DFT results

| Formula | Symmetry | Method | Density of states within about 0.4 eV of the Fermi level [states/eV per atom] | Shear modulus (Hill average) [GPa] | Young's modulus (Hill average) [GPa] | Highest zone-centre vibration of the computed cell [cm⁻¹] | Energy of mixing from TiNiCuAl and NbNiCuAl in the F-43m structure [meV/atom] | Poisson's ratio (Hill average) |
|---|---|---|---|---|---|---|---|---|
| TiNb2Ni3Cu3Al3 | Imm2, no. 44 | PBEsol | 0.445 | 60.69 | 163.5 | 323.7 | -14.58 | 0.347 |